Computed values

We ran PBEsol on Ti2B3 in Cmcm, no. 63 and found that its crystal density is 4.65 g/cm³ and its D(E_F) is 0.29 per eV per atom.
When Ca5Sb2As6 in C2/m, no. 12 is calculated with r2SCAN, the crystal density is 4.21 g/cm³ and the cohesive energy E_c is 3.49 eV/atom.
When W9Al2Si in P42/mmc, no. 131 is calculated with r2SCAN, the crystal density is 15.84 g/cm³, the decomposition energy (negative if stable) is 14 meV atom⁻¹, the cohesive energy E_c is 7.04 eV/atom and the D(E_F) is 0.44 per eV per atom.
When NaInS2 in I-42d, no. 122 is calculated with r2SCAN, the crystal density is 3.16 g/cm³ and the decomposition energy (negative if stable) is 36 meV atom⁻¹.
We ran r2SCAN on NbB12 in Fm-3m, no. 225 and found that its crystal density is 3.74 g/cm³, its cohesive energy E_c is 6.24 eV/atom and its D(E_F) is 0.13 per eV per atom.
When CuTaO2F2 in Cmcm is calculated with r2SCAN+rVV10, the crystal density is 6.85 g/cm³ and the cohesive energy E_c is 5.90 eV/atom.
We ran r2SCAN on Lu8Os3O12F24 in P-4m2 and found that its crystal density is 5.58 g/cm³, its decomposition energy (negative if stable) is 74 meV atom⁻¹ and its cohesive energy E_c is 5.67 eV/atom.
When Ba2Ge3Te in P21/m, no. 11 is calculated with PBEsol, the crystal density is 4.76 g/cm³ and the D(E_F) is 0.22 per eV per atom.
We ran PBEsol on KCdScTe3 in Cmcm, no. 63 and found that its crystal density is 5.11 g/cm³.
We ran PBEsol on Rb2ZnSnS4 in I-4, no. 82 and found that its crystal density is 3.62 g/cm³.
When MnCu2P2 in P-4m2, no. 115 is calculated with r2SCAN, the crystal density is 5.05 g/cm³, the decomposition energy (negative if stable) is 134 meV atom⁻¹, the cohesive energy E_c is 3.72 eV/atom and the D(E_F) is 0.48 per eV per atom.
We ran r2SCAN on NaBaSi2O6 in Fm-3m, no. 225 and found that its crystal density is 5.22 g/cm³, its decomposition energy (negative if stable) is 479 meV atom⁻¹, its cohesive energy E_c is 5.32 eV/atom and its D(E_F) is 0.41 per eV per atom.
When BaPt3Be2 in P6/mmm, no. 191 is calculated with r2SCAN, the crystal density is 12.58 g/cm³, the decomposition energy (negative if stable) is 3 meV atom⁻¹, the cohesive energy E_c is 5.25 eV/atom and the D(E_F) is 0.31 per eV per atom.
As measured, CuGaTe2 (I-42d) has a cohesive energy of 3.239 eV per atom (heat of atomization). As measured, CuGaTe2 (chalcopyrite, I-42d) has a density of 5.99 g/cm³. When CuGaTe2 (copper gallium telluride) in P-4m2, no. 115 is calculated with r2SCAN+rVV10, the crystal density is 5.99 g/cm³ and the cohesive energy E_c is 3.35 eV/atom.
We ran r2SCAN on NbRh6Si4 in P-6m2, no. 187 and found that its crystal density is 8.96 g/cm³, its cohesive energy E_c is 6.02 eV/atom and its D(E_F) is 0.54 per eV per atom.
When LiIr2Sb in Fm-3m, no. 225 is calculated with r2SCAN, the crystal density is 14.58 g/cm³, the decomposition energy (negative if stable) is 103 meV atom⁻¹, the cohesive energy E_c is 4.83 eV/atom and the D(E_F) is 0.48 per eV per atom.